We ran DFT (r2SCAN) on a (010) slab of PtRuFeGe in Pmn2_1, No. 31 and found that its workfunction is 4.68 eV.

When the (10-12) surface of Hf2CN in P63/mmc is calculated with DFT (r2SCAN), the workfunction is 3.58 eV.

We ran DFT (r2SCAN) on a (421) slab of Mo2P in Pnnm, No. 58 and found that its workfunction is 4.53 eV.

We ran DFT (r2SCAN) on a (131) slab of CoNb5 in Cmmm, No. 65 (treated as non-magnetic) and found that its workfunction is 4.36 eV.

When a (10-14) slab of TiCsTe2 in R-3m, No. 166 is calculated with r²SCAN+rVV10, the workfunction is 2.81 eV.

When a (01-18) slab of Ta9C2N7 in R-3m, No. 166 is calculated with DFT (r2SCAN), the workfunction is 4.12 eV.

When a (103) slab of Pt2Co in I4/mmm, No. 139 is calculated with DFT (r2SCAN), the workfunction is 5.21 eV.

When a (0001) slab of Sc8Rb9O16 in P-6m2, No. 187 is calculated with r²SCAN+rVV10, the workfunction is 3.48 eV.

We ran DFT (r2SCAN) on a (01-18) slab of Hf2ThN2 in R-3m, No. 166 and found that its workfunction is 2.84 eV.

When the (20-21) surface of BaPd5 in P6/mmm is calculated with DFT (r2SCAN), the workfunction is 3.72 eV.

When the (101) surface of Pt2SbAs3 in P21 is calculated with r²SCAN+rVV10, the workfunction is 4.73 eV.

We ran DFT (r2SCAN) on the (10-10) surface of ZrWC2 in P63/mmc and found that its workfunction is 3.86 eV.

We ran DFT (r2SCAN) on a (01-14) slab of Cu4NiGe in P-3m1, No. 164 (treated as non-magnetic) and found that its workfunction is 4.83 eV.

We ran DFT (r2SCAN) on a (310) slab of RhRu2Ge3 in P2_12_12_1, No. 19 and found that its workfunction is 5.04 eV.

When a (001) slab of Ta2Sb3S4 in P-1, No. 2 is calculated with r²SCAN+D4, the workfunction is 6.00 eV.

When a (110) slab of AlPtSi in F-43m, No. 216 is calculated with DFT (r2SCAN), the workfunction is 4.80 eV.

When a (110) slab of Ga4Fe3 in C2/m, No. 12 is calculated with DFT (r2SCAN), the workfunction is 4.48 eV.

When a (001) slab of Ag2Pt in Cmcm, No. 63 is calculated with r²SCAN+rVV10, the workfunction is 4.83 eV.

When a (001) slab of AcTe3 in P2_1/m, No. 11 is calculated with r²SCAN+rVV10, the workfunction is 5.62 eV.

We ran DFT (r2SCAN) on a (110) slab of CoFe2Re2WP3 in Pnma, No. 62 and found that its workfunction is 4.49 eV.

When a (10-12) slab of CoUGeH2 in P6_3/mmc, No. 194 is calculated with DFT (PBEsol), the workfunction is 3.74 eV.

When a (010) slab of IrFeTa2GeSb in Pmn2_1, No. 31 (treated as non-magnetic) is calculated with r²SCAN+rVV10, the workfunction is 4.31 eV.

We ran r²SCAN+rVV10 on the (031) surface of Gd3Ir in Pnma and found that its workfunction is 3.41 eV.

We ran r²SCAN+rVV10 on a (131) slab of La3Sb3N in C2/m, No. 12 and found that its workfunction is 3.51 eV.